CCHCHC adsorbed on Rh(211) precovered with 16.9 O per nm², 1.07 nm² cell by rev-vdW-DF2 (remark: the surface itself rearranges; the layer rearranges into a higher form than its reference, and a lower one may exist; an adsorbed state may be short-lived; the layer has a lower arrangement that the search missed; may include a further rebuilding of the surface; the layer is metastable) -> nearest surface Rh distance from adsorbate C 1.96 Å, longest C-C bond length in the adsorbate 1.45 Å, C–H bond length in the adsorbate 1.09 Å